Simulation summary

At the SCAN level, a neutral zirconium-on-hafnium antisite (site 2 of 2) in Hf$_{3}$ZrO$_{8}$ in I-42m (24 atoms per supercell) shows a theoretical widest gap near the Fermi level of 4.921 eV and a theoretical gap between filled and empty levels of 4.921 eV.

At the PBEsol level, a neutral oxygen vacancy defect (next to 2 Cd, 1 Mg and 1 Zn) in MgCdZnO$_{3}$ in Cm (relative to the pure elements, supercell of 36 atoms) shows a formation energy of 3.0 eV.

According to SevenNet-l3i5 (machine-learned potential), MgCd3O4 in Pm-3m (remark: doubtful: the cell and its end members may not have kept one structure) has an energy of mixing from MgO and CdO in the Fm-3m structure of 95.03 meV/atom.

At the PBEsol level, a neutral boron vacancy defect (site 4 of 5) in AlB$_{5}$As$_{6}$ in Pm (24 atoms per supercell) shows a mean outward shift of the defect site's first shell of neighbours of -0.037 Å and a largest shift of a host atom of 0.122 Å.

At the MACE-MPA-0 (machine-learned potential) level, LaSbOSe2 in P4/nmm shows a volume of 24 Å³/atom.

At the LDA level, AlCu (11-20) in P-6m2 (5.5 Å thin film) shows a work function of 4.2 eV.

According to PBEsol, a neutral phosphorus vacancy defect (next to 3 Al and 1 In) in CuPt-ordered InAlP$_{2}$ (28 atoms per supercell) has a net spin moment of the cell of 1 μB and a largest spin moment on one atom of 0.049 μB.

At the PBEsol level, niobium substituting for titanium in zirconium titanate (ZrTiO$_{4}$) in Pmma (with 25% niobium) (remark: doubtful) shows a net spin moment of the cell of 0.000 μB and a largest spin moment on one atom of 0.000 μB.

According to PBE, the (001) surface of hübnerite (manganese tungsten oxide) (5.0 Å thin film) has a theoretical band gap of 1.8 eV.

According to PBEsol, Pt$_{3}$Hg in Pm-3m has a volume of 16 Å³/atom.

At the PBE level, scheelite-type calcium selenate (001) (8.7 Å thin film) shows an electron affinity of 4.6 eV.

At the PBEsol level, Sc$_{2}$Ni$_{2}$In (100) in P4/mbm (3.5 Å thin film) shows a work function of 3.2 eV.